Computed values

Si-site As at the Σ11 symmetric tilt grain boundary with (113) boundary plane and [1-10] tilt axis in fluorite NiSi2, one segregated atom for every 0.72 nm² of boundary / r2SCAN meta-GGA (remark: not checked against measurements) / Rice-Wang strengthening energy per solute atom (positive = strengthening, negative = embrittling), solute left at its as-cleaved site: -0.95 eV / change in ideal work of separation per area, solute remaining where cleavage leaves it: -0.21 J/m2 / surface segregation energy from a substitutional site in bulk NiSi2, solute left at its as-cleaved site (negative if bound): -1.53 eV
amorphous HfO2 on amorphous Al2O3, O atom (bonded to 2 Hf at 1.93 to 1.94 Å with an angle of 154°; 5.7 Å from the defect's centre; 4.7 Å into the amorphous HfO2 from the interface) at an O vacancy (charge -1; spin moment 1 μB; 1.7 Å into the amorphous HfO2 from the interface) in a stack / r2SCAN ΔSCF on HSE06 geometries (remark: atoms' shifts narrowly missed their lab check; one small model of the interface; the mean of any spin-split line; includes a wider rearrangement of the stack) / ΔE_B(O 1s) relative to the same atom in the defect-free system: 0.14 eV
aqueous-phase hydrolysis of the Si-N linkage by water in the Si(OH)3-NHBH2 cluster representing SiBN, 3 additional explicit water molecules, pure water, associative mechanism / r2SCAN-D4/SMD//B3LYP-D4 (remark: this method missed its lab check; in ωB97M-V/SMD it lies below a neighboring minimum, so is no barrier from that side) / ΔG(separated reactants → TS1) for Si-O formation with 2 H transfers at 25 °C: 76.6 kJ/mol
α-Al2O3 (R-3c), Pb on Al's site, charge +1, atom: Al with 6 O at 1.84 to 2.02 Å, 2.9 Å from the defect / HSE06 ΔSCF on r2SCAN geometries (remark: such values missed their lab check, which had only other elements) / Al 2p core-level shift (CLS) referenced to the ideal bulk crystal: 0.53 eV